compound  symmetry  case  theory  result
lanthanum aluminum sulfide La₉Al₅S₂₁  No. 146  (011̄2) surface plane  r²SCAN  surface energy σ 0.77 J/m2
V₄SiSe₄S₄  No. 119  Vac_Se⁰, Se-rich  r2SCAN+rVV10  formation enthalpy 2.50 eV